[r²SCAN+rVV10] tetragonal FeMnS2 (P-4m2), at 600 K: ω at 50% κ_ph accumulation (100 nm grains) = 66 cm-1, ω at 90% κ_ph accumulation (100 nm grains) = 152 cm-1
[DFT-r2SCAN] Ruddlesden-Popper Ba2O4Zr (I4/mmm): electronic dielectric constant = 4.15, vibrational part of the static dielectric constant = 31.4, refractive index n = 2.04, optical birefringence = 0.032, below-gap reflectance = 0.117, α_e = 14.5 Å³ per formula unit
[DFT-r2SCAN] X1 phase O5SiY2: lattice dilation term of the bandgap temperature coefficient at 300 K = -0.09 meV/K, ΔE_g from zero-point lattice expansion = -22 meV, ΔE_g(300 K) from thermal expansion (incl. zero-point) = -39 meV
[HSE06 + SOC] monoclinic K4O4Si (P2_1/c), electrons: thermoelectric power (TEP) at 600 K with doping of 1e+18 per cubic centimetre = -492 uV/K, thermoelectric power (TEP) at 600 K with doping of 1e+19 per cubic centimetre = -296 uV/K, thermoelectric power (TEP) at 600 K with doping of 1e+20 per cubic centimetre = -124 uV/K
[r²SCAN+rVV10] orthorhombic ordered ZrSe1.5S0.5 (Pmn2_1), at 300 K: lattice thermal conductivity κ_L in the a direction = 9.4 W/m·K, κ_lat (b axis) = 8.2 W/m·K, κ_lat (c axis) = 1.7 W/m·K
[r²SCAN + SOC] SrPt4P6 (C2/c), electrons (remark: The undoped crystal's own electrons and holes change the coefficient by 10 μV/K or more up to 10¹⁸ per cm³ at 600 K and up to 10¹⁹ at 900 K, and the second set's often at heavier doping and lower temperature too. Those values hang on the gap, and on giving electrons and holes the same relaxation time. r2SCAN usually makes a gap too narrow. HSE06 gives these bands a gap of 0.84 eV): thermoelectric power (TEP) at 900 K with doping of 1e+18 per cubic centimetre = -156 uV/K, thermoelectric power (TEP) at 900 K with doping of 1e+19 per cubic centimetre = -320 uV/K, thermoelectric power (TEP) at 900 K with doping of 1e+20 per cubic centimetre = -205 uV/K, thermoelectric power (TEP) at 900 K with doping of 1e+21 per cubic centimetre = -71 uV/K
[DFT-r2SCAN] ScNi2In (Fm-3m): plasma frequency = 5.4 eV, RMS Fermi speed = 0.53 ×10⁶ m/s, electron–phonon coupling-weighted log-average phonon energy ħω_log = 13 meV, λ-weighted rms phonon frequency √⟨ω²⟩ = 16 meV, Eliashberg function moment 2∫ω α²F(ω) dω = 83 meV², phonon energy at which the cumulative electron-phonon coupling λ(ω) reaches half its total = 14 meV
[r²SCAN+U] orthorhombic Ba4CoNbO8 (Cmmm): volume per atom = 15.8 Å³ per atom
[DFT-r2SCAN] tetragonal Pd2Si2Y (I4/mmm): direction-averaged coefficient of linear thermal expansion (CLTE) at 300 K = 10.6 ×10⁻⁶ K⁻¹, mean CLTE, 300 K to 1000 K = 11.2 ×10⁻⁶ K⁻¹, coefficient of thermal expansion at 300 K in the full quasiharmonic approximation = 11.2 ×10⁻⁶ K⁻¹, Gruneisen constant at 300 K = 1.92, (∂P/∂T)_V at 300 K = 4.3 MPa/K, ΔV_ZP/V_static = 0.49 % of volume
[r²SCAN + SOC] triclinic Ba8Bi4O17 (P1), electrons (remark: The undoped crystal's own electrons and holes change the coefficient by 10 μV/K or more up to 10¹⁸ per cm³ at 900 K, and the second set's often at heavier doping and lower temperature too. Those values hang on the gap, and on giving electrons and holes the same relaxation time. r2SCAN usually makes a gap too narrow. HSE06 gives these bands a gap of 1.60 eV): thermoelectric power (TEP) at 600 K with doping of 1e+18 per cubic centimetre = -582 uV/K, thermoelectric power (TEP) at 600 K with doping of 1e+19 per cubic centimetre = -384 uV/K, thermoelectric power (TEP) at 600 K with doping of 1e+20 per cubic centimetre = -193 uV/K, thermoelectric power (TEP) at 600 K with doping of 1e+21 per cubic centimetre = -28 uV/K
[DFT-r2SCAN] orthorhombic Cu2Y (Imma): √⟨u²⟩ per Cartesian component for Y at 298 K = 0.103 Å, √⟨u²⟩ per Cartesian component for Cu at 298 K = 0.109 Å
[r²SCAN+U and HSE06] monoclinic AlMoO3 (P2_1/m): frequency of the most intense IR-active phonon = 486 cm-1, IR intensity of the most intense mode = 1133 km/mol, summed IR intensity ΣI_IR = 3847 km/mol, largest ω_LO among the polar modes = 915 cm-1